| Compound | Space group | System | Theory | Remark | Result |
|---|---|---|---|---|---|
| pristine Ru(0001) compared to a-HfO$_2$ with a surface OH density of 6.7 per nm² | - | initial uptake of dichlorobis(cyclopentadienyl)hafnium after the inhibitor acetylacetone (enol) (100 Pa; a full layer wherever it stays), precursor pressure at the surface 10 Pa | transition-state theory on optB88-vdW//r2SCAN+rVV10 (no better than guessing on published processes) | r2SCAN+rVV10 missed its lab check on sticking probabilities; first steps on ideal surfaces, not a film's selectivity; one patch of a glass that a learned potential made; the limits are for a further step that takes 1 s or no time; this approach missed its lab check on selectivity; uptake on HfO2 is rough; uptake on Ru(0001) is rough | lower bound on log10(r$_{uptake}$ on Ru(0001) / r$_{uptake}$ on HfO$_2$) at 150 °C 14.3; lower bound on log10(r$_{uptake}$ on Ru(0001) / r$_{uptake}$ on HfO$_2$) at 250 °C 10.7; lower bound on log10(r$_{uptake}$ on Ru(0001) / r$_{uptake}$ on HfO$_2$) at 350 °C 6.8; upper limit of log10 of the uptake rate on Ru(0001) over that on HfO$_2$ at 150 °C 17.0; upper limit of log10 of the uptake rate on Ru(0001) over that on HfO$_2$ at 250 °C 13.4; upper limit of log10 of the uptake rate on Ru(0001) over that on HfO$_2$ at 350 °C 12.4 |
| PSG with a 1:8 P:Si atomic ratio (modeled as Si$_{32}$P$_4$O$_{74}$) | - | reaction Si-O + HCl → Si-Cl + H-O of one molecule with one Si-O bond, site selected as typical, Si–O distance 1.61 Å, first shell of 4 O for the attacked Si and 2 Si for the leaving O, Si–O–Si = 158° | transition-state theory on r2SCAN+rVV10 | not checked against measurements; the glass is a bond-switching model; no tunnelling or back reaction | lg A at 900 °C (prefactor A in s⁻¹, incl. ZPVE contribution) 11.8 |
| Co–Cd pair (neutral atoms, isolated) | - | lowest state found, impact parameter b = 0, vs. E$_{cm}$ | scalar-relativistic CCSD(T) | not checked against measurements | turning-point distance for a collision energy of 1 eV 2.153 Å; turning-point distance for a collision energy of 3 eV 1.916 Å; turning-point distance for a collision energy of 10 eV 1.639 Å; turning-point distance for a collision energy of 100 eV 1.090 Å; turning-point distance for a collision energy of 300 eV 0.838 Å |
| GeSi$_3$ | P-4m2, #115 | H$_{Ge}$, atomically ordered alloy | DD-RSH-CAM | this charge state isn't settled | distance between H and its nearest neighbor Si in the +1 charge state 1.47 Å; hydrogen displacement from the lattice site in the +1 charge state 1.02 Å |
| a shorted capacitor of polar (Pca21) Hf0.5Zr0.5O2 (111) between Ru(0001) electrodes | - | 6 cation planes thick, ordered alloy, hcp Ru strained to fit the film, abrupt single-domain model, polarization counted from cubic fluorite, with 1/2 O added and 1/2 H added for each outermost cation at its top interface, polarized toward the top interface | TASK on r2SCAN+rVV10 geometries | not checked against measurements; the film became distorted at an interface | out-of-plane internal field E$_{int}$ in the film (positive if parallel to the polarization) 4.9 MV/cm |
| body-centred cubic molybdenum (211) surface carrying one titanium adatom per surface cell | - | simulation cell covering 146 Å² of surface | PBEsol + Boltzmann transport | the same calculation in r2SCAN missed its lab check | 1 - p (0 for a specular surface) 0.628; Δρ·d per surface, thick-film limit, averaged over current directions 7.00 μΩ cm nm; dρ/d(1/t) per surface in the thick-film limit, J ∥ [1-1-1] 6.34 μΩ cm nm; dρ/d(1/t) per surface in the thick-film limit, J ∥ [01-1] 7.65 μΩ cm nm; diffuse scattering cross section per defect 29.3 Å²; Δ(ρd) at 1 defect/nm², relative to the clean surface 3.27 μΩ cm nm |
| the gas-phase reaction BMe2(NEtMe) → BMe2(NHMe) + C2H4 | - | - | r2SCAN-D4//PBE0-D3(BJ) | not checked against measurements | ΔrH(298 K) 77.0 kJ mol⁻¹ |
| bare bixbyite In$_2$O$_3$(111) surface | - | reaction In* + MoF6(g) → [1 Mo in In's place, with 3 F adsorbed]* + InF3(g) at a top In atom (originally bonded to 5 O), periodic surface cell, 1.78 nm² in area | RPBE//r2SCAN+rVV10 | not checked against measurements | energy of reaction for the conversion -0.98 eV |